Task: estimate the r²SCAN result for an O vacancy with 2 La in place of 2 Hf beside it near the interface of orthorhombic HfO2(100) on amorphous SiO2 (orthorhombic HfO₂ side, distance to interface 1 = 0.3 Å) (remark: one site in one model; a metastable level in HSE06; the same calculation in HSE06 missed its lab check).
Answer: thermodynamic transition level (+1/0) with respect to the valence band maximum of orthorhombic HfO₂ 0.44 eV, thermodynamic transition level (0/-1) with respect to the valence band maximum of orthorhombic HfO₂ 3.97 eV and thermodynamic transition level (-1/-2) with respect to the valence band maximum of orthorhombic HfO₂ 3.99 eV

Task: estimate the HSE result for an O vacancy near the interface of orthorhombic HfO2(100) on amorphous Al2O3 (0.1 Å into the amorphous Al2O3 from interface 2, at a site bonded to 2 Al + 2 Hf) (remark: one site in one model; a metastable level; this method missed its lab check).
Answer: thermodynamic transition level (+1/0) with respect to the valence band maximum of orthorhombic HfO₂ 4.08 eV, (+1/0) CTL below the CBM of orthorhombic HfO₂ 1.95 eV, defect level (+1/0) above E_V of a-Al₂O₃ 3.59 eV and (+1/0) charge transition level below the CBM of amorphous Al₂O₃ 1.85 eV